Calculated properties

| Formula | Symmetry | Case | Theory | Remark | Result |
|---|---|---|---|---|---|
| sodium lanthanum indium iodide (NaLaIn2I6) | R3 | -4.5% uniaxial strain along [0001] | PET-OMat-S (machine-learned potential) | - | energy relative to the unstrained cell 2.356 meV/atom; uniaxial stress, positive in tension -0.352 GPa |
| B-Ta$_2$O$_5$ | - | +2% biaxial strain in the (100) plane, other dimensions held | PBEsol | - | energy relative to the unstrained cell 8.719 meV/atom; mean in-plane stress, positive in tension 6.051 GPa |
| HfZrCuNiSn$_4$ | Pmm2 | - | r2SCAN | - | volume 19.6 Å³ per atom |
| VFe2Pd6 | Fmmm | - | PBEsol | doubtful | lattice constant a 3.834 Å; lattice constant b 11.21 Å; lattice constant c 11.49 Å; density 10.77 g/cm³; mean distance to the nearest neighbour 2.605 Å; shortest distance from Pd to its first shell of neighbours 2.602 Å |
| Cu$_2$AuGaSe$_4$ | I$\bar{4}$2m | -1% biaxial strain in the (100) plane | r2SCAN | - | energy relative to the unstrained cell 0.437 meV/atom; mean in-plane stress, positive in tension -0.354 GPa |
| Cu$_2$CdSiS$_2$Se$_2$ | C2 | - | PBEsol+D3 | - | mean electron effective mass 0.12 electron masses |
| Cu$_2$ZnSnS$_2$Se$_2$ | Fmm2 | - | r2SCAN | - | lattice constant a 7.794 Å; lattice constant b 7.878 Å; lattice constant c 11.15 Å; density 5.173 g/cm³; mean distance to the nearest neighbour 2.352 Å |
| VTe | Cmcm | - | HSE06 | - | largest spin moment on one atom 2.427 μB |
| CsHgScF$_6$ | P312 | - | OFR2 | - | volume 20.3 Å³ per atom |
| RuCu3Al3 | R3m | +1% uniaxial strain along [11-20] | PET-MAD-S 1.6 (machine-learned potential) | - | energy relative to the unstrained cell 0.463 meV/atom; uniaxial stress, positive in tension 1.099 GPa |
| ordered Ta$_{0.25}$Nb$_{0.75}$As$_{0.25}$P$_{0.75}$ | Cm | - | PBEsol | - | formation energy -0.99 eV per atom |
| Hf$_6$CN$_5$ | C2/m | -0.8% uniaxial strain along [010] | PBEsol | - | lattice constant a 13.93 Å; lattice constant b 3.164 Å; lattice constant c 6.397 Å; density 13.96 g/cm³; mean distance to the nearest neighbour 2.236 Å; shortest distance from Hf to its first shell of neighbours 2.227 Å |
| C$_6$H$_{14}$As$_4$O$_4$Te$_2$ | P$\bar{1}$ | - | rVV10 | without LO-TO splitting | highest zone-center phonon frequency 3095 cm⁻¹ |
| Pt6AlIn | P4/mmm | P4/mmm order with 67% unlike pairs | RPA@r2SCAN | - | energy relative to the Fm-3m order -9.924 meV/atom |
| Hf$_2$PtSe$_3$Te$_3$ | Cm | +1.6% uniaxial strain along [100] | HSE06+D3 | - | volume 26.8 Å³ per atom |
| HfTe$_3$ | P4/nmm | - | r2SCAN | - | formation energy -0.28 eV per atom |